DFT results

Within LAK on r2SCAN geometries, an O atom (bonded to 3 In and 1 Zn; 2.98 Å from the defect) at interstitial H (charge +1; as a hydroxyl; nearest metals In at 2.7 Å, Zn at 2.8 Å, In at 2.8 Å, In at 3.1 Å and In at 3.1 Å) in amorphous InGaZnO₄ cooled from the melt at 270 K/ps (remark: such values missed their lab check; a learned potential made the glass; includes a lasting rearrangement of the glass; the sign means little, as η is near 1) is found to have a NQCC C_Q for ¹⁷O of -1.65 MHz.